HSE06 hybrid DFT gives oxygen-doped wurtzite Al₀.₇₅Sc₀.₂₅N (12.5% of the anion sites) with 4.17% compensating cation vacancies (zero stress, one Al₃₄Sc₁₂N₄₂O₆ special quasirandom structure (SQS)) (remark: the same calculation in r2SCAN+rVV10 missed its lab check) an electromechanical coupling coefficient k_t² of 14.3 %.